DFT results

* reaction Al(N(CH3)2)3* → Al(N(CH3)2)2* + N(CH3)2* on Al-terminated θ-CuAl2(001) precovered with 3.8 N(CH3)2 per nm², 1.83 nm² of surface per periodic cell: rev-vdW-DF2 (remark: this method missed its lab check on clean surfaces' barriers; the surface itself rearranges; the layer rearranges into a higher form than its reference, and a lower one may exist) Ea from the adsorbed reactant 0.85 eV, transition-state energy relative to the gas-phase reactant 0.05 eV, transition-state destabilisation relative to the clean surface, both energies referenced to the gas (positive = less stable) 1.87 eV
* elementary step *AlH(N(CH3)3) → *Al(N(CH3)3) + *H on the Al/Ru termination of RuAl(110): optB88-vdW//rev-vdW-DF2 (remark: the same calculation in rev-vdW-DF2 missed its lab check) Ea from the adsorbed reactant 0.05 eV
* CH3CH(CH3)OH(a) → CH3C(CH3)OH(a) + H(a) on Rh(111) precovered with 1.3 hexafluoroacetylacetonato ligands/nm², 1.57 nm² cell, hfac: hexafluoroacetylacetonate: rev-vdW-DF2 (remark: this method missed its lab check on clean surfaces' barriers) Ea from the adsorbed reactant 1.00 eV
* the reaction cyclo[CCCHCH(O)CHCH]* → cyclo[CCCHCCH(O)CH]* + H* on Ir(100): RPBE//rev-vdW-DF2 Ea from the adsorbed reactant 1.50 eV
* reaction Al(EtCp)(CH3)* → Al(EtCp)* + CH3* on Al-terminated NiAl(100): r2SCAN+rVV10//rev-vdW-DF2 (remark: the same calculation in rev-vdW-DF2 missed its lab check; an adsorbate's ring lies on the surface, and has nearly left its metal) Ea from the adsorbed reactant 0.50 eV
* reaction MoCp2Cl2* → MoCpCl2* + (Cp)* on Mo(110) precovered with 3.4 C2H5 per nm², 1.75 nm² of surface per periodic cell: r2SCAN+rVV10//rev-vdW-DF2 (remark: the same calculation in rev-vdW-DF2 missed its lab check on clean surfaces' barriers; an adsorbed state may be short-lived; it may split as it lands; only an estimate, as no saddle converged) Ea from the adsorbed reactant 0.69 eV
* reaction SiH2Cl2* → SiH2Cl* + Cl* on Si-terminated PtSi(011) (axes b < a < c) precovered with 3.8 CH3 per nm², 1.58 nm² of surface per periodic cell: RPBE//rev-vdW-DF2 (remark: the reactant is unbound in this method, so this means little) Ea from the adsorbed reactant 0.80 eV
* CoH(PF3)4* → CoH(PF3)3* + PF3* on Co(0001): RPBE//rev-vdW-DF2 (remark: it probably has a faster way to split; the saddle is mainly another motion than the bond's breaking; the reactant is unbound in this method, so this means little) Ea from the adsorbed reactant 1.01 eV
* reaction Hf(N(CH3)2)3Cp(NH)* → Hf(N(CH3)2)3(Cp)* + NH* on Hf/N-terminated HfN(100): rev-vdW-DF2 (remark: this method missed its lab check; a much lower path may exist) Ea from the adsorbed reactant 3.20 eV
* reaction Ti(CH3)2Cp2* → Ti(CH2)(CH3)Cp2* + H* on Si/Ti-terminated Ti5Si3(0001): RPBE//rev-vdW-DF2 (remark: the program warned about an electronic state; only an estimate, as no saddle converged) Ea from the adsorbed reactant 1.22 eV, transition-state energy relative to the gas-phase reactant 1.08 eV
* the reaction Al(N(CH3)2)(dmap)* → Al(N(CH3)2)* + dmap* on Al-terminated Ni2Al3(10-11), dmap: 1-dimethylamino-2-propoxide: RPBE//rev-vdW-DF2 Ea from the adsorbed reactant 1.93 eV
* dissociation of adsorbed cyclo[CH(SiH)CHCHCHCH] into adsorbed Cp and SiH on the Si-terminated HfSi(210) surface (lattice parameters b < c < a): r2SCAN+rVV10//rev-vdW-DF2 (remark: the same calculation in rev-vdW-DF2 missed its lab check) Ea from the adsorbed reactant 0.70 eV